Calculated properties

optB88-vdW gives rhombohedral ScSb3STe5 (space group R3m) (remark: doubtful: the gap is so narrow that the bands may be inverted) an electron effective mass of 0.12 m_e.
DFT-LDA gives orthorhombic Li2SnSe3 (space group Imm2) (remark: doubtful) an electron effective mass of 0.21 m_e.